First-principles data

| compound | space group | case | method | remark | result |
|---|---|---|---|---|---|
| conversion of adsorbed HCOOH to adsorbed CHOH plus adsorbed oxygen on Ru(0001) covered beforehand by 1.3 DMBD per nm² | - | 1.59 nm² cell, dmbd: 2,3-dimethylbutadiene | r²SCAN+rVV10//rev-vdW-DF2 | the same calculation in rev-vdW-DF2 missed its lab check on clean surfaces' barriers; an adsorbed state may be short-lived | reverse reaction barrier with respect to separately adsorbed products 1.39 eV |
| cleavage of the Ge–O bond by H3PO4 in water for the Ge(OH)3-OGe(OH)3 cluster model of GeO2 | - | 2 extra explicit H2O, [etchant] = 1 M, associative alternative to the lowest pathway found | r²SCAN-D4/SMD//B3LYP-D4 | this method missed its lab check | Gibbs free energy of activation ΔG‡ at 25 °C for the greatest climb from the reactants or any previously reached minimum 34.8 kJ mol⁻¹ |
| hexagonal La2O3 | - | Zn-on-La substitution (Zn_La), charge +1, spin 1, about Cs symmetry, nucleus: Zn with 4 O at 2.00 to 2.09 Å, part of the defect, 3.34 Å from the atom with the most spin | PBEsol on HSE06 geometries | a lower, rearranged state exists | quadrupole coupling constant of ⁶⁷Zn 20.7 MHz; Voronoi spin population of the atom -0.004 electrons |
| H3PO4-facilitated water attack on cluster-modeled SiCN (Si(NH2)3-NHSi(CH3)3) with Si-N bond rupture in an aqueous medium | - | microsolvated by 3 extra waters, 1 mol/L etchant, associative route | PBE0-D3(BJ)/SMD//B3LYP-D4 | this method missed its lab check; probably overstates the barrier, as another protonated group would leave first; another of the molecules may react from a side branch more easily; rough, as its top isn't a saddle; ωB97M-V's Si-N barriers are far below those from measured etch rates | effective activation Gibbs energy at 25 °C (maximum rise above the lowest preceding minimum, reactants and off-path minima included) 42.6 kJ mol⁻¹; decadic logarithm of the Eyring–Polanyi rate per bond in s⁻¹ at 25 °C with etchant at 1 mol dm⁻³ 5.3 |
| CH3CH2CH3* → CH3CH2CH2* + H* on Pt(111) | - | - | RPBE//rev-vdW-DF2 | the reactant is unbound in this method, so this means little | energy barrier for the surface reaction from the adsorbed initial state 0.90 eV |
| antipolar orthorhombic (Pbca) Hf0.5Zr0.5O2 with Sc on 3.12% of the cation sites and P on 3.12% of the cation sites | - | stress-free, one quasi-random Hf15Zr15ScPO64 cell | HSE06 on r²SCAN+rVV10 geometries | not checked against measurements | energy above the polar orthorhombic phase (Pca2_1) 1.4 meV per formula unit |
| monoclinic ZrO2 | - | Cd-on-Zr substitution (Cd_Zr), net magnetization 2 μB (q = +2), 1 μB (q = +1) | DD-r²SCAN | the same atoms are lower as another defect; the host also self-traps holes; such values missed their lab check | vertical optical ionization energy, hole to the valence band, initial charge state +2 2.03 eV |
| the reaction Si2Cl6* → SiCl2SiCl3* + Cl* on Si-terminated tetragonal MoSi2(112) precovered with 6.5 Cl per nm² | - | 1.24 nm² cell | RPBE//rev-vdW-DF2 | the surface itself rearranges; the saddle has no imaginary mode on a rigid slab; the layer rearranges into a higher form than its reference, and a lower one may exist; may include a further rebuilding of the surface; the barrier may be too low, as DFT didn't follow the whole path; the reactant is unbound in this method, so this means little | energy barrier for the surface reaction from the adsorbed initial state 2.44 eV |
| N vacancy with added H and F near the interface of Al2O3 on GaN(0001) | - | in the GaN, 1.5 Å away from interface 1 with Al2O3, gallium face (0001) | TASK | one site in one model; a metastable level in HSE06; the same calculation in HSE06 missed its lab check | energy of the 0/-1 transition level relative to the valence-band edge of GaN 1.57 eV |
| otherwise clean InN(11-20) | - | reaction CH3* + H* → CH4(g) (recombinative desorption) at two bonded surface atoms (In-CH3 and N-H), 1.40 nm² cell | HSE06-D3(BJ)//r²SCAN+rVV10 | r2SCAN+rVV10 missed its lab check on barriers; a higher saddle may lie on the way; the saddle covers only a later part of the step; the surface rearranged as it relaxed | activation energy 1.77 eV |
| reaction Al(N(CH3)2)2* → Al(N(CH3)2)* + N(CH3)2* on Al-terminated θ-CuAl2(001) precovered with 13.7 O per nm² | - | 1.46 nm² of surface per periodic cell | harmonic transition-state theory on RPBE//rev-vdW-DF2 | the surface itself rearranges; the layer rearranges into a lower form than its reference; the layer has a lower arrangement that the search missed; the saddle has no imaginary mode on a rigid slab; counts from the reactant's rearranged layer; may include a further rebuilding of the surface | lg(k_fwd/s⁻¹) at 200 °C 12.1; lg(k_fwd/s⁻¹) at 300 °C 12.3; lg(k_fwd/s⁻¹) at 400 °C 12.4 |
| α-cristobalite SiO2(101) with 4.9 single silanols per nm² | - | C atom (in C8H19HfN2O2; bonded to 3 H and C; C-C 1.53 Å; one of 2 alike) of the adsorbed product of the step O-Hf(NEtMe)3* + AcOH → O-Hf(NEtMe)2(OAc)* + HNEtMe (earlier: Hf(NEtMe)4 binds at O-H and loses NEtMe as HNEtMe), coverage 0.61 per nm² | HSE06 ΔSCF on r²SCAN+rVV10 geometries | not checked against measurements; the product may have lower forms | ΔEB(C 1s) relative to C coordinated by 3 H and one C in AcOH gas -1.91 eV |
| perfect crystal of fluorite NiSi2 | - | pulled normal to (111) at 0 K with the lateral lattice held and no shear, in its smallest cell, which allows no slip | PBEsol | not checked against measurements | ideal tensile strength (maximum normal stress) 31.0 GPa |
| amorphous phase of In-Ga-Zn-O with 2:1:2 cation stoichiometry | - | In atom (bonded to 6 O; 3.68 Å from the defect) at an O vacancy holding one H (charge +1; as H on metal; the missing O was bonded to 2 In and 1 Ga; nearest metals In at 2.0 Å, Ga at 2.0 Å, In at 2.1 Å, Ga at 3.2 Å and Zn at 3.6 Å) | r2SCAN | such values missed their lab check, which had only other elements; a learned potential made the glass; includes a lasting rearrangement of the glass | ¹¹⁵In nuclear quadrupole coupling constant (C_Q) -298 MHz; quadrupolar asymmetry 0.57 |
| ordered In0.25Al0.75As | P-43m | Ni-on-In substitution (Ni_In), alloy with ordered site occupancies | r2SCAN | - | nearest-neighbor Ni-As distance (charge state 0) 2.38 Å; nickel displacement from the lattice site in the 0 charge state 0.01 Å; nearest-neighbor Ni-As distance (charge state -1) 2.37 Å; nickel displacement from the lattice site in the -1 charge state 0.13 Å; nearest-neighbor Ni-As distance (charge state -2) 2.35 Å; nickel displacement from the lattice site in the -2 charge state 0.01 Å |
| Mg3CdTe4 | P-43m | interstitial W, an ordered alloy | r²SCAN+rVV10 | - | Bader charge of the W atom in charge state +3 0.82 e; Bader charge of the W atom in charge state 0 0.27 e |
| silicon interstitial in amorphous W64B20N16 | - | inserted into the largest voids, then relaxed, average over sites | r2SCAN | not checked against measurements; a learned potential made the glass | dissolution energy relative to bulk Si 0.03 eV |
| AlH(CH3)2* → AlH(CH3)* + CH3* on Cl-precovered, Al-terminated Al3Ti(110) (10.0 Cl/nm²) | - | 1.4 nm² of surface per periodic cell | r²SCAN+rVV10//rev-vdW-DF2 | the same calculation in rev-vdW-DF2 missed its lab check on clean surfaces' barriers; the surface itself rearranges; an adsorbed state may be short-lived; the layer has a lower arrangement that the search missed; may include a further rebuilding of the surface; only an estimate, as no saddle converged; the top lies below the separated reactants or products | energy barrier for the surface reaction from the adsorbed initial state 1.07 eV |
| Dy2O3 | Ia-3 | Ru on Dy's site, on the 8a site with 6 O neighbours at a mean 2.28 Å | DD-RSH-CAM | a charge may not be stable | lowest stable net charge -3 e |
| amorphous In-Ga-O with In:Ga = 1:5 | - | O atom (bonded to 2 In and 1 Ga; 2.51 Å from the defect) at interstitial H (charge +1; as a hydroxyl; nearest metals Ga at 2.3 Å, Ga at 2.5 Å, Ga at 2.6 Å, Ga at 2.7 Å and Ga at 2.9 Å) | r2SCAN | not checked against measurements; a learned potential made the glass; without the cell's charged background, about 0.2 eV higher per unit of positive charge; with the core hole its sign may differ | initial-state oxygen 1s core-electron binding energy minus its mean value in the film without defects -0.54 eV; initial-state chemical shift of the O 1s XPS binding energy from the same atom's defect-free value 0.14 eV |
| initially clean Cu(100) after adsorption of 3.9 S atoms per nm² | - | reaction S(g) → S(surface), simulation cell with a 1.01 nm² cross-section parallel to the surface | r²SCAN+rVV10 | this method missed its lab check | mean energy change of the reaction on going from zero to this coverage -5.32 eV |
| Si_2Ge≡Ge• dangling bond with added Cl, near the SiO2/relaxed Si0.5Ge0.5(001) interface | - | at a depth of 0.5 Å in the Si0.5Ge0.5 from interface 2 | r2SCAN | one site in one model; the site was built around H, so may be tight; a lower structure may be missing; not checked against measurements | binding energy of Cl relative to a free Cl atom (positive if bound), charge state 0 before and after binding 3.42 eV; Cl BE w.r.t. isolated atom (Fermi level at Si0.5Ge0.5 VB maximum, positive = bound) 3.34 eV; energy cost of removing the bound Cl as a free atom with EF at mid-gap of Si0.5Ge0.5 3.04 eV; Cl binding energy Eb (free-atom reference, positive if bound, EF at the Si0.5Ge0.5 CBM) 2.74 eV |
| In2O3 in the amorphous phase | - | O atom (bonded to 4 In at 2.09 to 2.37 Å), non-defective cell, melt-quench realization 7 | r2SCAN | such values missed their lab check; a learned potential made the glass | C_Q (e²qQ/h) of ¹⁷O -1.29 MHz; quadrupolar asymmetry 0.44 |
| N at the Σ11 (113)[1-10] symmetric tilt grain boundary of fcc Ag | - | 1 solute atom per 0.70 nm² | PBEsol | the same calculation in r2SCAN missed its lab check | solute trapping energy at the most stable trap site relative to an interstitial site in bulk Ag, negative if trapped -0.48 eV |